1. 1T-NbSe2 in P-3m1: vdW-DF-C09 density of states within about 0.2 eV of the Fermi level 0.582 states/eV per atom, mean Fermi velocity 4.792 10⁵ m/s
2. IrRh7 in Fm-3m, No. 225: SCAN density of states within about 0.2 eV of the Fermi level 1.210 states/eV per atom
3. Cu2In3Sb2 in C2/m, No. 12: HSE06 density of states within about 0.2 eV of the Fermi level 0.339 states/eV per atom
4. Ru4CuGa5 in P4/mmm: TM density of states within about 0.2 eV of the Fermi level 0.612 states/eV per atom